## pristine GaN(101̄0), surface Ga atom (bonded to 3 N, and to O of the adsorbate; level with the adsorbate-free surface's top heavy atom) beside reacted acetic acid (split into C2H3O2 (on Ga) and H (on N)), surface coverage 1.01 nm⁻²
r2SCAN+rVV10 results
remark: other products may be lower
minimum bond distance r_min(Ga–N): 1.85 Å
longest Ga-N bond distance: 1.95 Å
bond length between surface Ga and adsorbate O: 1.96 Å